Computed values

Q: What does harmonic transition-state theory on rev-vdW-DF2 give for decomposition of adsorbed OCCH<sub>2</sub>CC(O)O to adsorbed CH<sub>2</sub>CC(O)O and adsorbed CO on the Ir(100) surface (remark: this method missed its lab check on barriers)?
A: The decadic logarithm of the forward rate coefficient in s⁻¹ at 200 °C is 5.9, the decadic logarithm of the forward rate coefficient in s⁻¹ at 300 °C is 7.3, the decadic logarithm of the forward rate coefficient in s⁻¹ at 400 °C is 8.3 and the log10 of the reverse rate constant in s⁻¹ at 300 °C, per site at unit coverages is -0.8.

Q: What does harmonic transition-state theory on RPBE//rev-vdW-DF2 give for the surface step RhO(acac)* → RhO* + acac* on the Rh(100) surface (acac: acetylacetonate)?
A: The decadic logarithm of the forward rate coefficient in s⁻¹ at 200 °C is 4.3, the decadic logarithm of the forward rate coefficient in s⁻¹ at 300 °C is 5.8, the decadic logarithm of the forward rate coefficient in s⁻¹ at 400 °C is 6.8 and the log10 of the reverse rate constant in s⁻¹ at 300 °C, per site at unit coverages is 7.1.

Task: estimate the harmonic transition-state theory on r2SCAN+rVV10//rev-vdW-DF2 result for the MoO<sub>2</sub>(acac)2* → MoO(acac)2* + O* step on the (321) facet of Mo with a preadsorbed Al layer of 5.4 per nm² (1.67 nm² cell, acac: acetylacetonate) (remark: the same calculation in rev-vdW-DF2 missed its lab check on clean surfaces' barriers; may be too fast, as any rise to the separated fragments isn't counted).
Answer: decadic logarithm of the forward rate coefficient in s⁻¹ at 200 °C 0.2, decadic logarithm of the forward rate coefficient in s⁻¹ at 300 °C 2.8, decadic logarithm of the forward rate coefficient in s⁻¹ at 400 °C 4.5 and log10 of the reactive sticking coefficient at 300 °C 0.0